Computed values

When YTaGe in P4/nmm is calculated with HSE, the theoretical band gap is 0.00 eV.
We ran GGA-PBEsol on Cs2MoOCl5 in I4mm and found that its theoretical band gap is 0.58 eV.
We ran HSE on BaSrCa2O2Te2 in P3m1 and found that its theoretical band gap is 2.66 eV.
When tetragonal ZrCu4S4 in I-42m, no. 121 (+1.6% biaxial strain in the (110) plane) is calculated with r²SCAN, the theoretical band gap is 1.92 eV.
When orthorhombic NiGe in Pnma (-3% biaxial strain in the (001) plane) is calculated with LAK, the theoretical band gap is 0.00 eV.
We ran HSE on orthorhombic CrRbKH5 in Pmmm, no. 47 (remark: not the ground state) and found that its theoretical band gap is 3.15 eV.
We ran r²SCAN on Sc6Pt4AlGa in C2/m and found that its theoretical band gap is 0.00 eV.
When orthorhombic SnHfO4 in Cmmm, no. 65 (+1% biaxial strain in the (001) plane) is calculated with DD-r2SCANH, the theoretical band gap is 4.95 eV.